Computed values

Compound; Space group; Case; Method; Remark; Result; expt.
TiWC; P3m1; -; r²SCAN; -; lowest optical phonon at the zone centre (negative if imaginary) 179.1 cm⁻¹; -
AgBP₂S₆; -; atomically thin sheet, in-plane strain: -0.75%, biaxial; MACE-MPA-0 (machine-learned potential); -; lowest optical phonon at the zone centre (negative if imaginary) 29.73 cm⁻¹; -
rocksalt HfN; Fm3̄m; -3% uniaxial strain parallel to [001]; SevenNet-0 (machine-learned potential); -; lowest optical phonon at the zone centre (negative if imaginary) 328.4 cm⁻¹; -
HfWSi; P3m1; -; PET-OMat-S (machine-learned potential); -; lowest optical phonon at the zone centre (negative if imaginary) 109.5 cm⁻¹; -
ScTiTaO6; P42nm; on the lattice of AlTiTaO6; GGA-PBE; -; "lowest optical phonon at the zone centre (negative if imaginary) -47.01 cm⁻¹; mean electronic relative permittivity 6.040; long-wavelength refractive index (mean over directions) 2.458; birefringence (extraordinary less ordinary index) 0.112"; -
alpha-WO₃; P4/nmm; (110) plane strained biaxially by -4.5%; MACE-MPA-0 (machine-learned potential); doubtful; lowest optical phonon at the zone centre (negative if imaginary) -221.0 cm⁻¹; -
GaAlPSb; Pmm2; constrained to the GaAlAsSb lattice; SevenNet-0 (machine-learned potential); -; lowest optical phonon at the zone centre (negative if imaginary) 91.25 cm⁻¹; -
BeCd3Se2Te2; P3m1; -; AM05; doubtful; lowest optical phonon at the zone centre (negative if imaginary) 24.06 cm⁻¹; -
ZrSn₄S₁₀; P3̄m1; -; PBE+D3(BJ); -; lowest optical phonon at the zone centre (negative if imaginary) 12.74 cm⁻¹; -
In₂GaAlSe₆; P6̄m2; -; SevenNet-l3i5 (machine-learned potential); -; lowest optical phonon at the zone centre (negative if imaginary) -118.5 cm⁻¹; -
TiSi; Cmmm; +1.6% biaxial strain in the (010) plane, other dimensions held; GGA-PBEsol; -; lowest optical phonon at the zone centre (negative if imaginary) 141.7 cm⁻¹; -
dhcp Cu; -; -; GGA-PBE; -; lowest optical phonon at the zone centre (negative if imaginary) 74.01 cm⁻¹; -
Ga₂Al₂As₃Sb; Pm; -; r²SCAN; -; lowest optical phonon at the zone centre (negative if imaginary) 63.40 cm⁻¹; -
MgO; -; (111) plane strained biaxially by -1.2%; GGA-PBE; -; "lowest optical phonon at the zone centre (negative if imaginary) 390.5 cm⁻¹; mean electronic relative permittivity 3.138; long-wavelength refractive index (mean over directions) 1.772; birefringence (extraordinary less ordinary index) 0.009"; "unstrained MgO (Fm-3m): refractive index = 1.74 (at 589 nm); unstrained MgO (NaCl type, Fm-3m): electronic permittivity = 2.95 (infrared reflectivity oscillator fit)"
Cd2AsBr; P3m1; -; GGA-PBEsol; -; lowest optical phonon at the zone centre (negative if imaginary) 30.74 cm⁻¹; -
ScHO₂; Cmc2₁; at 6 GPa; r2SCAN+D3(BJ); -; lowest optical phonon at the zone centre (negative if imaginary) 179.6 cm⁻¹; -
MgPb₄Se₃Te₂; Cm; -; SevenNet-l3i5 (machine-learned potential); -; lowest optical phonon at the zone centre (negative if imaginary) -110.3 cm⁻¹; -
Al₄SeS₃; Pm; -; PET-OMat-S (machine-learned potential); -; lowest optical phonon at the zone centre (negative if imaginary) 70.41 cm⁻¹; -
La₂HfN₂S₂; P6̄m2; -; PET-MAD-S 1.6 (machine-learned potential); -; lowest optical phonon at the zone centre (negative if imaginary) 28.50 cm⁻¹; -
ZrSi₅Ge₆; P3m1; -; PET-MAD-S 1.6 (machine-learned potential); -; lowest optical phonon at the zone centre (negative if imaginary) -33.86 cm⁻¹; -
Al3As2Sb; I-4m2; -; GGA-PBE; -; lowest optical phonon at the zone centre (negative if imaginary) 71.34 cm⁻¹; -
Ga₃NAs₂; I4̄m2; -; PBE+D3; -; lowest optical phonon at the zone centre (negative if imaginary) 85.74 cm⁻¹; -
Ga₄InN₅; Immm; -; PET-OMat-S (machine-learned potential); -; lowest optical phonon at the zone centre (negative if imaginary) -223.6 cm⁻¹; -
TaIr2Ag; Fm-3m; -; PET-OMat-S (machine-learned potential); -; lowest optical phonon at the zone centre (negative if imaginary) 129.1 cm⁻¹; -